{"compound": "SrLaY2Co", "space_group": "P2/m", "system": "Zr substituting for La, 1 in 6", "method": "PBEsol", "density of electronic states g(E) within roughly 0.4 eV on either side of the Fermi level [states/eV per atom]": 1.200}
{"compound": "Ti-V-Mn compound TiV2Mn", "space_group": "Immm, no. 71", "system": "neutral vanadium-on-manganese antisite, 36-atom supercell, elemental reference states", "method": "LDA", "remark": "doubtful: it includes the strain energy of another functional's geometry", "defect formation energy [eV]": 0.69}
{"compound": "alpha-Sn", "method": "HSEsol", "density of electronic states g(E) within roughly 0.4 eV on either side of the Fermi level [states/eV per atom]": 0.035}
{"compound": "K4ZnSb2 (potassium zinc antimonide)", "space_group": "R-3m, no. 166", "system": "(10-10) face, 5.1 Å thin film", "method": "PBEsol", "electron affinity [eV]": 1.58}
{"compound": "In2MnTeO8", "space_group": "Cmmm, no. 65", "method": "r²SCAN", "electron band mass [m_0]": 1.08}
{"compound": "La2Cu3Si (lanthanum copper silicide)", "space_group": "P6_3/mmc, no. 194", "system": "(10-10) face, 9.5 Å thin film", "method": "r²SCAN", "surface energy σ [J m-2]": 0.98}
{"compound": "Sr2NbN3 (strontium niobium nitride)", "space_group": "C2/c, no. 15", "system": "(001) face, 12.5 Å thin film", "method": "HSE06", "calculated direct band gap [eV]": 2.794}
{"compound": "Au-In-Sn compound Au3In4Sn2", "space_group": "I-4m2, no. 119", "system": "(100) face, 9.3 Å thin film", "method": "HSE06", "work function Φ [eV]": 4.34}
{"compound": "Nb3Ge2 (niobium germanide)", "space_group": "P4/mbm, no. 127", "method": "r2SCAN+D3(BJ)", "density of electronic states g(E) within roughly 0.2 eV on either side of the Fermi level [states/eV per atom]": 0.551}
{"compound": "Ti-Mo compound Ti5Mo3", "space_group": "P4/mmm, no. 123", "system": "(110) face, 9.0 Å thin film", "method": "r²SCAN", "surface energy σ [J m-2]": 2.16}
{"compound": "PtPdAgB (platinum palladium silver boride)", "space_group": "R3m, no. 160", "system": "(11-20) face, 4.6 Å thin film", "method": "r2SCAN+SOC", "work function Φ [eV]": 4.66}
{"compound": "Sr-Cu-Sn compound SrCu2Sn", "space_group": "R-3m, no. 166", "system": "(11-20) face, 4.4 Å thin film", "method": "r²SCAN", "average distance from each atom to its closest neighbor [Å]": 2.658, "slab thickness between the outermost nuclei [Å]": 2.530, "minimum distance between any two atoms [Å]": 2.500}
{"compound": "Cu-Sn compound Cu2Sn", "space_group": "P4/nmm, no. 129", "method": "SG4", "remark": "doubtful", "density of electronic states g(E) within roughly 0.4 eV on either side of the Fermi level [states/eV per atom]": 0.320}
{"compound": "GaBNP", "space_group": "C2/m", "system": "sheet, 1 layer", "method": "HISS+SOC", "calculated direct band gap [eV]": 3.557}
{"compound": "Sr-Pd-Bi compound SrPd2Bi", "space_group": "R-3m, no. 166", "system": "magnesium substituting for bismuth, 1 out of 8", "method": "HSE12", "remark": "doubtful", "density of electronic states g(E) within roughly 0.4 eV on either side of the Fermi level [states/eV per atom]": 0.319}
{"compound": "YTi2Co2", "space_group": "I4/mmm", "method": "PBEsol", "density of electronic states g(E) within roughly 0.2 eV on either side of the Fermi level [states/eV per atom]": 0.839, "Hill-averaged shear modulus G_H [GPa]": 40.67, "isotropic Young's modulus in the Voigt–Reuss–Hill (VRH) scheme [GPa]": 110.6, "elastic stiffness coefficient c11 [GPa]": 176.0, "elastic stiffness coefficient c12 [GPa]": 121.8, "elastic stiffness coefficient c13 [GPa]": 102.5}
{"compound": "MgAg2SiS4", "space_group": "Fmm2, no. 42", "method": "r²SCAN", "average volume per atom [Å^3/atom]": 21.6}
{"compound": "MnCoGe (manganese cobalt germanide)", "space_group": "Pnma, no. 62", "system": "(001) face, 14.0 Å thin film", "method": "r²SCAN", "work function Φ [eV]": 4.51}
{"compound": "NbW3S7Se", "space_group": "Cm, no. 8", "system": "two-dimensional crystal, layer count 1", "method": "r2SCAN+D3(BJ)", "average distance from each atom to its closest neighbor [Å]": 2.419, "thickness between the outermost atoms [Å]": 3.305, "a [Å]": 3.238, "unit cell dimension b [Å]": 11.22}
{"compound": "Si2Te2I", "space_group": "P-1", "method": "mTASK", "remark": "doubtful: the cells may differ in a second way, such as a distortion that only some of them made, so their differences needn't come from the stated change", "calculated direct band gap [eV]": 2.830}
{"compound": "Mn-Fe-Al compound Mn4FeAl5", "space_group": "P4/mmm, no. 123", "system": "neutral vacancy on the aluminum sublattice (site 1 of 3), supercell size: 40 atoms", "method": "BEEF-vdW", "density of electronic states g(E) within roughly 0.4 eV on either side of the Fermi level [states/eV per atom]": 0.815, "spin polarization near the Fermi level [%]": -39.07, "maximum local spin moment [Bohr magnetons]": 2.518}
{"compound": "(110) inverse Heusler Mn2CoGe surface", "space_group": "F-43m, no. 216", "system": "8.0 Å thin film", "method": "LDA", "remark": "doubtful: the run may have ended in a false, metastable or unconverged electronic or spin state", "spin polarization near the Fermi level [%]": -1.21}
{"compound": "Ti-Pt compound TiPt7", "space_group": "I4/mmm, no. 139", "system": "(100) face, 3.9 Å thin film", "method": "HSE06", "calculated energy band gap [eV]": 0.00}
{"compound": "CrSn4Se8 (chromium tin selenide)", "space_group": "R-3m, no. 166", "system": "neutral boron interstitial defect, supercell size: 26 atoms", "method": "HSE06", "cell spin magnetic moment [Bohr magnetons]": 6.62, "maximum local spin moment [Bohr magnetons]": 3.339}
{"compound": "PbSn4S5", "space_group": "I4", "system": "(100) surface, 4.6 Å film", "method": "HSE06", "ionization potential (IP) [eV]": 4.89}
{"compound": "SnTaVS6 (tin tantalum vanadium sulfide)", "space_group": "Cm, no. 8", "system": "two-dimensional crystal, 2-layer", "method": "LDA", "remark": "doubtful", "work function Φ [eV]": 5.99}
{"compound": "Au8Al", "space_group": "I4/mmm", "system": "(101) surface, 7.2 Å film", "method": "PBEsol", "calculated energy band gap [eV]": 0.00}
{"compound": "Ti-Zn-Bi compound Ti6ZnBi", "space_group": "P-6m2, no. 187", "method": "PBEsol", "remark": "doubtful: the average over energy may be far from the value at the Fermi level itself, and can even change the other way", "density of electronic states g(E) within roughly 0.4 eV on either side of the Fermi level [states/eV per atom]": 1.208}
{"compound": "Zr4TiN5 (zirconium titanium nitride)", "space_group": "I4/m, no. 87", "system": "neutral vacancy on the zirconium sublattice, 30-atom supercell, elemental reference states", "method": "PET-MAD-S 1.6 (machine-learned potential)", "defect formation energy [eV]": 2.83}
{"compound": "KMgSbCl6", "space_group": "P312", "method": "PET-OMAD-S+D3(BJ) (machine-learned potential)", "average volume per atom [Å^3/atom]": 27.3}
{"compound": "Li2AgInCl6 (lithium silver indium chloride)", "space_group": "R3, no. 146", "system": "neutral interstitial indium, 30-atom supercell, elemental reference states", "method": "PBEsol", "defect formation energy [eV]": 1.43}
{"compound": "Sr-Mg-Al compound Sr3MgAl8", "space_group": "R3m, no. 160", "system": "neutral strontium-on-magnesium antisite, 48-atom supercell, elemental reference states", "method": "PET-OMAD-S (machine-learned potential)", "defect formation energy [eV]": -0.90}